DFT-PBE run on rhombohedral Hf2Si3C5 [R3m], (0001) plane strained biaxially by +3% finished: hole effective mass (harmonic mean over directions) = 0.660 m_0, energy relative to the unstrained structure = 22.81 meV atom⁻¹, average in-plane stress (tensile positive) = 9.142 GPa
DFT (LDA) run on rhombohedral ordered AlP0.5As0.5 [R3m] finished: hole effective mass (harmonic mean over directions) = 0.274 m_0
AM05 run on monoclinic ordered Sn1.5GeSi0.5N4 [Pm] (remark: doubtful) finished: hole effective mass (harmonic mean over directions) = 3.545 m_0
DFT-PBEsol run on trigonal ordered LuIn0.5Ga0.5O3 [P-3m1] finished: hole effective mass (harmonic mean over directions) = 0.515 m_0
PBE+D3 run on elpasolite (dipotassium sodium aluminum hexafluoride), (111) plane strained biaxially by +0.75% (remark: doubtful) finished: hole effective mass (harmonic mean over directions) = 4.020 m_0
DFT-PBEsol run on rhombohedral GaInO3 [R-3], uniaxial [1-100] strain of -2.4%, laterally clamped (remark: doubtful) finished: hole effective mass (harmonic mean over directions) = 1.440 m_0
GFN1-xTB (tight binding) run on trigonal ordered W0.25Mo0.75S0.75Se1.25 [P3m1], (0001) plane strained biaxially by -3% (remark: doubtful: it relaxed to a cell whose proportions differ from the given one's by over 8%) finished: hole effective mass (harmonic mean over directions) = 1.246 m_0, energy relative to the unstrained structure = 19.68 meV atom⁻¹, average in-plane stress (tensile positive) = -5.862 GPa
DFT-PBEsol run on AlInN2 [Cm], -0.75% biaxial strain in the (001) plane finished: hole effective mass (harmonic mean over directions) = 0.390 m_0, energy relative to the unstrained structure = 1.254 meV atom⁻¹, average in-plane stress (tensile positive) = -2.123 GPa
WC run on 15R-SiC [R3m], -0.5% uniaxial strain along [0001] finished: hole effective mass (harmonic mean over directions) = 0.629 m_0; vs expt.: unstrained SiC (phase not stated): hole mass = 1 m_e
PBE+D3(BJ) run on orthorhombic ordered Ba0.5Sr0.5FCl [Imma], [010] axis strained uniaxially by +0.5% finished: hole effective mass (harmonic mean over directions) = 1.440 m_0, energy relative to the unstrained structure = 0.096 meV atom⁻¹, uniaxial stress (+ tensile, − compressive) = 0.277 GPa
DFT-PBE run on monoclinic SnSi5C6 [Cm], -3% equibiaxial strain in (001), other strain components zero finished: hole effective mass (harmonic mean over directions) = 0.506 m_0, energy relative to the unstrained structure = 36.02 meV atom⁻¹, average in-plane stress (tensile positive) = -18.09 GPa
DFT (LDA) run on PbHgSe2 [R3m] finished: hole effective mass (harmonic mean over directions) = 0.449 m_0